Within RPBE//rev-vdW-DF2, RuO4 on NH-precovered Ru(0001) (7.9 NH/nm²) (surface cell area 1.02 nm²) (remark: the same calculation in rev-vdW-DF2 missed its lab check on clean surfaces; the layer rearranges into a higher form than its reference, and a lower one may exist; an adsorbed state may be short-lived; it may split as it lands; a ligand has nearly left the adsorbed molecule) is found to have a change in adsorption energy from the clean surface (positive if weaker) of 1.78 eV.

Within r2SCAN+rVV10//rev-vdW-DF2, the reaction CHCO* → CH* + CO* on Mo(321) (remark: not checked against measurements) is found to have a reaction energy (each species adsorbed separately) of -0.03 eV.